Calculated properties

Task: estimate the harmonic transition-state theory on rev-vdW-DF2 result for the reaction TiCp2* + H* → Ti(Cp)* + CpH* on N/Ti-terminated TiN(100) (remark: this method missed its lab check on barriers; the saddle is only one stage's, and another may be higher; DFT didn't follow the whole path).
Answer: log10 of the forward rate constant in s⁻¹ at 200 °C, per site at unit coverages 3.2, log10 of the forward rate constant in s⁻¹ at 300 °C, per site at unit coverages 4.9, log10 of the forward rate constant in s⁻¹ at 400 °C, per site at unit coverages 6.1 and log10 of the reverse rate coefficient in s⁻¹ per surface site at 300 °C, for unit coverages of the reacting species 9.7

Task: estimate the DFT (r2SCAN) result for an O atom (bonded to 1 In, 2 Ga and 1 Zn; 3.98 Å from the defect) at interstitial H (charge -1; as a hydroxyl; nearest metals Ga at 2.4 Å, In at 2.6 Å, Ga at 2.7 Å, Zn at 2.8 Å and In at 3.3 Å) in amorphous InGaZnO4 (remark: not checked against measurements; a learned potential made the glass; it may ionize in a larger cell; metals trap two of the electrons, and in HSE06 such forms are almost never as stable as charge +1; without the cell's charged background, about 0.2 eV higher per unit of positive charge; with the core hole its sign may differ).
Answer: initial-state O 1s core-level binding energy shift relative to the O average in the defect-free film 0.57 eV and ΔEB(O 1s, initial state) with respect to the same site in the defect-free cell 0.02 eV